Computed values

r2SCAN+rVV10 predicts that a top La atom (originally bonded to 8 Cl) carrying 2 CH3COO (the surface has 2 Cl fewer) on LaCl3(10-10) (1.96 nm² cell) has a QTAIM charge of the La atom of 2.20 e, a Σq_Bader over the ligands of -1.44 e, a Δz(La), outward positive of -0.06 angstrom, a shortest La–surface bond length of 2.90 angstrom and a number of surface atoms still bonded to the La atom of 6.